Calculated properties

Ag on the Pd site in PdSrAs in P6_3/mmc, hexagonal (sublattice concentration 1/8) was studied in r2SCAN (remark: doubtful), where its DOS within ~0.4 eV of E_F equals 0.548 states/eV per atom.